DFT results

Q: What does PBEsol give for tetragonal Sc5SiS4 (110) [I4/m] (11.6 Å thick)?
A: The surface energy γ is 0.98 J/m^2.

Task: estimate the r2SCAN+rVV10 result for orthorhombic scandium tantalate (100) [Pmn21] (3.9 Å thick) (remark: doubtful: it includes the strain energy of another functional's geometry).
Answer: surface energy γ 0.59 J/m^2

Q: What does PET-MAD-S 1.6 (machine-learned potential) give for tetragonal PbClI (100) [P4/nmm] (7.1 Å thick)?
A: The surface energy γ is 0.15 J/m^2.

Task: estimate the r²SCAN result for trigonal ScAl2Si2 (0001) [P-3m1] (12.3 Å thick).
Answer: surface energy γ 0.98 J/m^2

Task: estimate the r²SCAN result for the (110) surface of Ti2FePt [P4/mmm] (4.0 Å film).
Answer: surface energy γ 2.13 J/m^2

Task: estimate the PET-OMat-S (machine-learned potential) result for cubic RhPtNiGa (110) [F-43m] (8.4 Å thick).
Answer: surface energy γ 1.49 J/m^2

Q: What does PBEsol give for monoclinic MgPt2Si2 (010) [C2/m] (3.4 Å thick)?
A: The surface energy γ is 2.06 J/m^2.

Q: What does r²SCAN give for the (10-10) surface of Ni5Si [P-62m] (7.3 Å film)?
A: The surface energy γ is 2.61 J/m^2.

Q: What does r²SCAN give for hexagonal MnAu3 (0001) [P63/mmc] (11.7 Å thick) (remark: not the ground state)?
A: The surface energy γ is 0.96 J/m^2.

Q: What does r²SCAN give for tetragonal HgP2 (001) [P43212] (9.8 Å thick) (remark: doubtful: it includes the strain energy of another functional's geometry)?
A: The surface energy γ is 0.40 J/m^2.

Task: estimate the r²SCAN result for tetragonal Ta2Ge (101) [I4/mcm] (4.0 Å thick).
Answer: surface energy γ 2.06 J/m^2

Q: What does SevenNet-0 (machine-learned potential) give for tetragonal AgZn2GaO4 (100) [I-42m] (4.8 Å thick)?
A: The surface energy γ is 1.00 J/m^2.

Task: estimate the r²SCAN result for monoclinic Ti3V2C5 (010) [C2/m] (6.3 Å thick).
Answer: surface energy γ 1.54 J/m^2

Task: estimate the r2SCAN+SOC result for tetragonal Zr4PtCu (110) [P4/mmm] (9.3 Å thick) (remark: doubtful: it includes the strain energy of another functional's geometry).
Answer: surface energy γ 1.79 J/m^2

Q: What does PBEsol give for orthorhombic CoGa2Al6 (010) [Immm] (11.9 Å thick)?
A: The surface energy γ is 1.30 J/m^2.

Q: What does HSE06 give for tetragonal Ag4Cu (110) [I4/m] (13.4 Å thick) (remark: doubtful: it includes the strain energy of another functional's geometry)?
A: The surface energy γ is 0.97 J/m^2.

Q: What does r2SCAN+D4 give for orthorhombic Na5InO4 (010) [Pmmn] (7.6 Å thick)?
A: The surface energy γ is 0.84 J/m^2.

Task: estimate the MEAM (force field) result for orthorhombic Pt2Cu (100) [Cmcm] (3.8 Å thick).
Answer: surface energy γ 1.87 J/m^2

Q: What does PBEsol give for hexagonal BaPdP (11-20) [P63/mmc] (8.3 Å thick)?
A: The surface energy γ is 0.95 J/m^2.

Q: What does HSE06 give for orthorhombic LaIrGe2 (001) [Cmcm] (6.6 Å thick) (remark: doubtful: it includes the strain energy of another functional's geometry)?
A: The surface energy γ is 1.18 J/m^2.

Task: estimate the r²SCAN result for tetragonal WCoNi2 (100) [I4/mmm] (5.2 Å thick) (remark: doubtful: the cells may be in different spin or electronic states, so their differences needn't come from the stated change).
Answer: surface energy γ 2.87 J/m^2

Q: What does PET-OMat-S (machine-learned potential) give for hexagonal TaCo3 (0001) [P63/mmc] (4.1 Å thick)?
A: The surface energy γ is 2.36 J/m^2.

Task: estimate the r2SCAN+SOC result for tetragonal SrIr2As2 (100) [I4/mmm] (6.1 Å thick) (remark: doubtful: it includes the strain energy of another functional's geometry).
Answer: surface energy γ 1.10 J/m^2

Q: What does MACE-MPA-0+D3(BJ) (machine-learned potential) give for triclinic Ba2PN3 (001) [P-1] (6.3 Å thick)?
A: The surface energy γ is 0.78 J/m^2.